r2SCAN+rVV10 run on Ba3LaSbSe3 (P4/mmm, no. 123) finished: V/N = 36 Å3/atom
r²SCAN run on Br2KLi (Cmc2_1, no. 36) finished: ε∞ = 2.61, min. optical phonon freq. (Γ point) = 40 cm^-1, highest phonon frequency at Γ with the non-analytical term correction = 368 cm^-1, mean infrared-active phonon frequency = 72 cm^-1